Crystal	Symmetry	Case	Method	Remark	Result
Na3Li3Cl4I2	P2/m	(1 1 0) surface, t_film = 3.5 Å	HSE06@PBE	-	valence band maximum below the vacuum level 6.9 eV
cubic rubidium tetrahydroborate	F-43m	(0 0 1) surface, t_film = 13.9 Å	r2SCAN	-	valence band maximum below the vacuum level 6.9 eV
InGaAlAs3	Imm2	(0 1 0) surface, t_film = 8.3 Å	PBE0@PBE	-	theoretical smallest direct gap 2.392 eV
KO3Cl phase II	-	-	PBEsol	-	a-axis length 5.713 Å; lattice constant c 8.601 Å
Cs2Rb3KBr6	Cmmm	-	PBE	-	B_0 13 GPa
ordered Sn0.375Si0.625	Pm	-	SevenNet-0 (machine-learned potential)	-	formation energy 0.1 eV per atom
IrRhAl2	P4/mmm	(1 1 0) surface, t_film = 6.3 Å	PBEsol	-	WF 5.0 eV
cubic Laves phase ScNi2	-	neutral vacant Sc site, 24-site supercell	LDA	-	density of states within about 0.4 eV of the Fermi energy 0.892 states/eV per atom
GaSc2AlO6	R3	-	PBE	-	mean atomic volume 11 A^3/atom
AlCu	P-6m2	(11-20) surface, 9.7 Å film	LDA	doubtful: it includes the strain energy of another functional's geometry	surface energy 1.3 J/m2
WMoTe4	-	Bi substituting for Mo in a sheet, 1 in 6	PBE	-	a-axis length 3.533 Å; b-axis lattice constant 6.455 Å; thickness between the outermost atoms 4.207 Å; doped-site bond distance d_avg, averaged over the 8 nearest neighbours 3.154 Å; relative variation of the area per atom 3.113 %
indium	I4/mmm	(1 0 1) surface, t_film = 10.8 Å	PBEsol	-	mean nearest-neighbour (NN) spacing 3.211 Å; vertical distance between the film's topmost and bottommost nuclei 7.817 Å